DFT results

Calculations on ThHg3 (P63/mmc, hexagonal) with DFT (r2SCAN) yield an average Bader volume of Th of 23.4 Å³ and an average Bader volume of Hg of 25.3 Å³.

Calculations on TiTa2Si2 (P4/mbm) with DFT (r2SCAN) yield an average Bader volume of Ti of 10.6 Å³, an average Bader volume of Ta of 16.0 Å³ and an average Bader volume of Si of 17.0 Å³.

Calculations on Na4NpTa3N8 (R-3m, rhombohedral) with DFT (r2SCAN) yield an average Bader volume of Na of 8.2 Å³, an average Bader volume of Np of 15.0 Å³, an average Bader volume of Ta of 10.2 Å³ and an average Bader volume of N of 15.2 Å³.

With r2SCAN+rVV10, we obtain for Tl2ScPaTe4 (P2/m, monoclinic) an average Bader volume of Tl of 31.5 Å³, an average Bader volume of Sc of 12.6 Å³, an average Bader volume of Pa of 24.1 Å³ and an average Bader volume of Te of 40.7 Å³.

With DFT (r2SCAN), we obtain for hexagonal Mn3Sn (P63/mmc, hexagonal) an average Bader volume of Mn of 14.3 Å³ and an average Bader volume of Sn of 23.0 Å³.

With DFT (r2SCAN), we obtain for Dy4B4O11F2 (C2/c, monoclinic) an average Bader volume of Dy of 12.8 Å³, an average Bader volume of B of 1.2 Å³, an average Bader volume of O of 11.6 Å³ and an average Bader volume of F of 11.8 Å³.

With DFT (r2SCAN), we obtain for Sc5Pt3 (P4/ncc, tetragonal) an average Bader volume of Sc of 11.9 Å³ and an average Bader volume of Pt of 33.4 Å³.

With DFT (r2SCAN), we obtain for RbTlCaF4 (I4mm, tetragonal) an average Bader volume of Rb of 26.1 Å³, an average Bader volume of Tl of 31.4 Å³, an average Bader volume of Ca of 11.1 Å³ and an average Bader volume of F of 16.6 Å³.

With DFT (r2SCAN), we obtain for Sr2Cu3AuGa4 (P-4m2, tetragonal) an average Bader volume of Sr of 18.4 Å³, an average Bader volume of Cu of 18.2 Å³, an average Bader volume of Au of 25.3 Å³ and an average Bader volume of Ga of 19.2 Å³.

With DFT (r2SCAN), we obtain for tetragonal ZnF2 an average Bader volume of Zn of 8.6 Å³ and an average Bader volume of F of 13.0 Å³.

Calculations on TaNbMn2 (P4/mmm, tetragonal) with DFT (r2SCAN) yield an average Bader volume of Ta of 14.6 Å³, an average Bader volume of Nb of 14.1 Å³ and an average Bader volume of Mn of 14.0 Å³.

Calculations on parascandolaite (KMgF3) with DFT (r2SCAN) yield an average Bader volume of K of 16.9 Å³, an average Bader volume of Mg of 4.4 Å³ and an average Bader volume of F of 13.9 Å³.